lanthanum rhodium arsenide (LaRh4As3) (P4/mmm, no. 123)
functional: r2SCAN
second-order elastic constant C11: 232 GPa
second-order elastic constant C12: 117 GPa
second-order elastic constant C13: 93.7 GPa
second-order elastic constant C33: 138 GPa
second-order elastic constant C44: 12.6 GPa
second-order elastic constant C66: 93.8 GPa

PdAg2Au (P4/mmm)
functional: r2SCAN
second-order elastic constant C11: 161 GPa
second-order elastic constant C12: 123 GPa
second-order elastic constant C13: 119 GPa
second-order elastic constant C33: 161 GPa
second-order elastic constant C44: 50.4 GPa
second-order elastic constant C66: 50.9 GPa

C30H46 (P-1, no. 2)
functional: r2SCAN+rVV10
second-order elastic constant C24: 2.3 GPa
second-order elastic constant C25: -2.0 GPa
second-order elastic constant C26: 3.2 GPa
second-order elastic constant C34: 3.9 GPa
second-order elastic constant C35: -4.6 GPa
second-order elastic constant C36: -1.5 GPa

Rh6CaSi3As (P-6m2, no. 187)
functional: r2SCAN
second-order elastic constant C11: 311 GPa
second-order elastic constant C12: 130 GPa
second-order elastic constant C13: 159 GPa
second-order elastic constant C33: 284 GPa
second-order elastic constant C44: 99.7 GPa

Y3Pt4Si4 (Immm)
functional: r2SCAN
second-order elastic constant C11: 143 GPa
second-order elastic constant C12: 87.2 GPa
second-order elastic constant C13: 126 GPa
second-order elastic constant C22: 221 GPa
second-order elastic constant C23: 135 GPa
second-order elastic constant C33: 245 GPa

zinc rhodium oxide (ZnRh2O4) (Fd-3m, no. 227)
functional: r2SCAN
second-order elastic constant C11: 275 GPa
second-order elastic constant C12: 164 GPa
second-order elastic constant C44: 68.3 GPa

V6FePd intermetallic (Pm-3, no. 200)
functional: r2SCAN
second-order elastic constant C11: 390 GPa
second-order elastic constant C12: 104 GPa
second-order elastic constant C44: 80.7 GPa

La3Zn8Al3 (Immm)
functional: r2SCAN
second-order elastic constant C11: 145 GPa
second-order elastic constant C12: 59.1 GPa
second-order elastic constant C13: 28.5 GPa
second-order elastic constant C22: 95.8 GPa
second-order elastic constant C23: 60.6 GPa
second-order elastic constant C33: 121 GPa